Computed values

Sr₄Cd₄SiGe₃ [#107]; SevenNet-0 (machine-learned potential) (remark: without LO-TO splitting); highest-frequency Γ mode without LO–TO splitting: 187 cm-1
Cu3Hg2In3Te8 [P-4]; SevenNet-l3i5 (machine-learned potential) (remark: without LO-TO splitting); highest-frequency Γ mode without LO–TO splitting: 164 cm-1
Ru₅IrNi₃ [#157]; DFT (r2SCAN) (remark: without LO-TO splitting); highest-frequency Γ mode without LO–TO splitting: 257 cm-1
TiW₂Mo₂C₅ [#156]; MACE-MPA-0 (machine-learned potential) (remark: without LO-TO splitting); highest-frequency Γ mode without LO–TO splitting: 619 cm-1